{"compound": "F at the Σ5 (210)[001] symmetric tilt grain boundary in bcc Mo", "system": "1.13 solute atoms per nm²", "method": "DFT (PBEsol)", "remark": "the same calculation in r2SCAN missed its lab check", "energy change on moving the solute from its most stable bulk Mo site to the most stable segregation site (negative if bound) [eV]": -2.51}
{"compound": "the gas-phase ion-pair formation e⁻ + nBuSH → nBu⁺ (rearranged) + SH⁻ + e⁻", "system": "parent molecule: 1-butanethiol", "method": "PBE0-D3(BJ)//ωB97X-D3(BJ)", "remark": "not checked against measurements", "reaction threshold energy from thermochemistry at 0 K [eV]": 7.93}
{"compound": "Sc_ad on free-standing ML h-BN", "method": "hybrid DFT (HSE06)", "remark": "the conduction band edge is a weakly bound state; such values missed their lab check", "charge-state transition level (+2/+1) under the CBM [eV]": 6.41, "charge-state transition level (+1/0) under the CBM [eV]": 3.08}
{"compound": "surface dissociation step Al(CH₃)Cl₂* + * → Al(CH₃)Cl* + Cl* on Al/Sc-terminated Al₃Sc(111)", "method": "harmonic transition-state theory on rev-vdW-DF2", "remark": "this method missed its lab check on barriers", "log10(k_1/s⁻¹), forward step, T = 200 °C": 11.9, "log10(k_1/s⁻¹), forward step, T = 300 °C": 12.0, "log10(k_1/s⁻¹), forward step, T = 400 °C": 12.1, "log10 k_b (s⁻¹ per site, unit coverages) at 300 °C": 10.0, "log10 of the reaction probability per gas-surface collision at 300 °C": 0.0}